- Pca2₁ HfO2 with 6.25% Nd on cation sites, compensated by vacancies on 1.56% of O sites, Hf30Nd2O63 SQS supercell, one configuration, matched to the polar phase's (001) plane at -2% biaxial strain, own lowest-energy orientation: r2SCAN+rVV10 effective coordination of Nd atoms 6.4, mean bond length around Nd 2.343 Å, effective coordination of Hf atoms 6.6, mean bond length around Hf 2.127 Å, effective coordination of O atoms 3.3, mean bond length around O 2.132 Å